Simulation summary

r2SCAN gives Cu₇Mn₁₁O₂₄ in P1 a G-modulus of 58 GPa and a tensile modulus of 156 GPa.